With DFT (r2SCAN), we obtain for Sr3Zn2Sn2 intermetallic (Immm) ((001)-plane biaxial strain: +3%) a longest distance from Zn to its first shell of neighbours of 2.728 Å and a strain normal to the (001) plane of -1.649 %. Calculations on W3Cr2 intermetallic (P4/mmm) with DFT (PBEsol) yield a volume of 13.9 Å³/atom. Calculations on Mo10CuAgAl4 intermetallic (I-42m) with SevenNet-0 (machine-learned potential) yield a volume of 15.5 Å³/atom. With G0W0+BSE, we obtain for C3H5N9 (P-1) ((001)-plane biaxial strain: -1.5%) a binding energy of the lowest direct exciton of 1.536 eV, an energy of the lowest bright exciton of 5.762 eV and a refractive index at 589 nm with excitons of 1.655. With MACE-MPA-0 (machine-learned potential), we obtain for CuCdZn5O7 (R3m) a formation energy of -1.33 eV/atom. Calculations on tin germanide (Sn3Ge2) (Cm) (strained +3.6% in shear between [100] and [010]) with hybrid DFT (HSE06) yield a density of states within about 0.2 eV of the Fermi level of 0.371 states/eV per atom. Calculations on Sr2BiSbO2S3 (P-1) (P-1 ordering, 80% unlike pairs) with MACE-MPA-0 (machine-learned potential) yield a formation energy of -1.61 eV/atom. With DFT (PBEsol), we obtain for Al7P6Sb (R3m) a volume of 21.6 Å³/atom. With DFT (r2SCAN), we obtain for RhAg6 (I4/mmm) (remark: doubtful: it includes the strain energy of another functional's geometry) a formation energy of 0.10 eV/atom. With PET-OMat-S (machine-learned potential), we obtain for PdNi6 intermetallic (C2/m) a bulk modulus of 197 GPa. With hybrid DFT (HSE06), we obtain for manganese zinc germanide (Mn6ZnGe) (P-6m2) (remark: doubtful: it includes the strain energy of another functional's geometry) a formation energy of 0.74 eV/atom. With SevenNet-0 (machine-learned potential), we obtain for CoPtAgCu intermetallic (Pmm2) a formation energy of 0.10 eV/atom. With PET-OMat-S+D3(BJ) (machine-learned potential), we obtain for La8As4Sb3P (I4/mmm) (uniaxial strain ε = +3% along [001]) a volume of 31.1 Å³/atom. Calculations on TaNbCr2Co2 intermetallic (Imm2) with DFT (r2SCAN) yield a volume of 13.0 Å³/atom. With r2SCANh, we obtain for In4PAsSb2 (Aem2) (under an applied pressure of 2 GPa) a computed band gap of 0.69 eV. With r2SCAN+SOC, we obtain for silver selenide (Ag2Se3) (Immm) (cell parameters taken from Ag2Te3) a density of states within about 0.2 eV of the Fermi level of 0.601 states/eV per atom. With PET-MAD-S 1.6 (machine-learned potential), we obtain for Y3Ir intermetallic (Cmcm) (under an applied pressure of 2 GPa) a volume of 26.2 Å³/atom. Calculations on TaNbW6 intermetallic (P4/mmm) ((001)-plane biaxial strain: +2%) with DFT (r2SCAN) yield an energy relative to the unstrained cell of 20.95 meV/atom and a mean in-plane stress, positive in tension of 10.33 GPa. Calculations on C2F6Zn (P21/c) (at 2 GPa) with OFR2 yield a computed smallest direct gap of 5.923 eV. With PET-OMAD-S (machine-learned potential), we obtain for silver aluminum lead selenide (AgAlPbSe4) (I-4) (remark: without LO-TO splitting) a highest zone-center phonon frequency of 355 cm-1. With hybrid DFT (HSE06), we obtain for Zn2SnPbAs2Sb2 (Ama2) (remark: doubtful: it includes the strain energy of another functional's geometry) a formation energy of -0.09 eV/atom. Calculations on yttrium molybdenum nitride (YMoN3) (Ama2) with DFT (r2SCAN) (remark: doubtful: two programs disagree under PBEsol) yield a reflectance at 589 nm of 30.61 % and an extinction coefficient at 589 nm of 0.259. With HISS, we obtain for MgY5Mn3Ni3 intermetallic (Imm2) a density of states within about 0.4 eV of the Fermi level of 0.293 states/eV per atom, a spin polarisation near the Fermi level of 69.03 % and a largest spin moment on one atom of 4.477 μB. Calculations on NbW2Mo8 (C2/m) (-2.4% biaxial strain in the (010) plane, other dimensions held) with TM yield a density of states within about 0.4 eV of the Fermi level of 0.526 states/eV per atom.